Calculated properties

gas-phase reaction GeCpMe3 → GeMe3 + Cp; a collision-limit estimate on r2SCAN-D4//PBE0-D3(BJ) (remark: not checked against measurements); log10 of an upper bound on the high-pressure rate constant in s⁻¹ (200 °C): -8.2; log10 of an upper bound on the high-pressure rate constant in s⁻¹ (300 °C): -3.3; log10 of an upper bound on the high-pressure rate constant in s⁻¹ (400 °C): 0.1
gas-phase reaction Zr(tBu)(OMe)3 → Zr(OMe)3 + tBu; a collision-limit estimate on CCSD(T)//PBE0-D3(BJ) (remark: not checked against measurements); log10 of an upper bound on the high-pressure rate constant in s⁻¹ (200 °C): -7.8; log10 of an upper bound on the high-pressure rate constant in s⁻¹ (300 °C): -2.8; log10 of an upper bound on the high-pressure rate constant in s⁻¹ (400 °C): 0.7